TiSnO4 (Cmm2) by G₀W₀@r²SCAN, with spin-orbit coupling where it matters, at 300 K → DOS mass of electrons m$_{de}$ from G0W0 quasiparticle bands 0.71 m0
bismuth diselenide (C2/m), start: r²SCAN, carriers: electrons by G₀W₀@r²SCAN, with spin-orbit coupling where it matters, at 300 K → DOS mass of electrons m$_{de}$ from G0W0 quasiparticle bands 0.25 m0
TlLaTiO4 (P4/nmm) by G₀W₀@r²SCAN, with spin-orbit coupling where it matters, at 300 K → DOS mass of electrons m$_{de}$ from G0W0 quasiparticle bands 2.74 m0
La$_{2}$ZnTi$_{3}$O$_{10}$ (I$\bar{4}$m2) by G₀W₀@r²SCAN, with spin-orbit coupling where it matters, at 300 K → DOS mass of electrons m$_{de}$ from G0W0 quasiparticle bands 1.12 m0
Na$_{2}$ZnPtO$_{4}$ (P2/c), start: r²SCAN, carriers: electrons by G₀W₀@r²SCAN, with spin-orbit coupling where it matters, at 300 K → DOS mass of electrons m$_{de}$ from G0W0 quasiparticle bands 2.65 m0
Cd$_{5}$SeS$_{4}$ (R3m) by G₀W₀@r²SCAN, with spin-orbit coupling where it matters, at 300 K → DOS mass of electrons m$_{de}$ from G0W0 quasiparticle bands 0.16 m0
BaIn4Te7 (Pc), start: r²SCAN, carriers: electrons by G₀W₀@r²SCAN, with spin-orbit coupling where it matters, at 300 K → DOS mass of electrons m$_{de}$ from G0W0 quasiparticle bands 0.42 m0
BiTiNbO$_{6}$ (Pna2$_{1}$), start: r²SCAN, carriers: electrons by G₀W₀@r²SCAN, with spin-orbit coupling where it matters, at 300 K → DOS mass of electrons m$_{de}$ from G0W0 quasiparticle bands 4.93 m0
tetragonal double perovskite Sr₂CdWO₆, start: r²SCAN, carriers: electrons by G₀W₀@r²SCAN, with spin-orbit coupling where it matters, at 300 K → DOS mass of electrons m$_{de}$ from G0W0 quasiparticle bands 3.08 m0
BaLa4Ti4O15 (P3c1) by G₀W₀@r²SCAN, with spin-orbit coupling where it matters, at 300 K → DOS mass of electrons m$_{de}$ from G0W0 quasiparticle bands 5.37 m0